Computed values

| Crystal | Symmetry | Case | Functional | Remark | Result |
|---|---|---|---|---|---|
| Al4Ni2PtW | R3m, no. 160 | - | r2SCAN | - | near-Fermi-level density of states (DOS, window half-width ≈ 0.2 eV) 0.519 states/eV per atom |
| GaNb | Pnma, no. 62 | - | PBEsol | - | G_H 93.73 GPa; Young's modulus E in the Hill approximation 237.6 GPa; highest zone-center phonon frequency of the computed cell 294.7 cm⁻¹; Poisson's ratio ν_H in the Hill approximation 0.268; longitudinal acoustic velocity (polycrystalline average) 5.960 km s⁻¹; transverse sound velocity v_t of the polycrystalline aggregate 3.358 km s⁻¹ |
| TlRhRuTi | F-43m, no. 216 | constrained to the TiRuRhAl lattice | PET-OMat-S (machine-learned potential) | - | B_0 343 GPa |
| TiScP2 | R-3m, no. 166 | - | PBEsol | - | Debye temperature from elastic constants 573.6 K |
| IrSr6O | P-31m, no. 162 | - | HSE06 | without LO-TO splitting | maximum zone-center phonon frequency (no LO-TO splitting) 211 cm⁻¹ |
| FeRh4AuGa2 | P4/mmm | +3% biaxial strain in the (001) plane | PBEsol | - | average volume per atom 14 Å³/atom |
| Cd5MgS3Te3 | P3m1, no. 156 | - | M08-SO | - | calculated E_gap 2.5 eV |
| AuTi2Zr2 | Cmmm, no. 65 | - | r2SCAN | - | B_0 112 GPa |
| MoWTaS6 | Cm, no. 8 | - | LDA | doubtful: it includes the strain energy of another functional's geometry | formation energy from the elements -1.2 eV per atom |
| NiSc5 | C2/m, no. 12 | at 2 GPa | PBEsol | - | average volume per atom 20 Å³/atom |
| Y2MnCuSi4 | Amm2 | - | PBEsol | - | near-Fermi-level density of states (DOS, window half-width ≈ 0.2 eV) 0.629 states/eV per atom; DOS spin polarization near E_F -29.37 %; largest local magnetic moment (spin contribution) 1.443 μ_B |
| NiYSe3 | Pnma, no. 62 | - | r2SCAN | - | near-Fermi-level density of states (DOS, window half-width ≈ 0.4 eV) 0.354 states/eV per atom |
| SnSe3 | P4/nmm, no. 129 | - | PET-OMat-S (machine-learned potential) | - | average volume per atom 26 Å³/atom |
| GaZnCo2 | I4/mmm, no. 139 | - | PBEsol+DMFT | - | long-time d-shell moment in the paramagnet (maximum over sites) 0.842 μ_B; largest instantaneous d-electron local moment 1.577 μ_B; m*/m_band 2.203 |
| ZnKRbSe | F-43m, no. 216 | - | HSE06 | - | average volume per atom 34 Å³/atom |
| NiAs-type AlP | P63/mmc | -2.25% biaxial strain in the (11-20) plane, other dimensions held | GFN1-xTB (tight binding) | - | energy relative to the unstrained structure 11.56 meV per atom; average in-plane normal stress (+ tensile, − compressive) -5.013 GPa |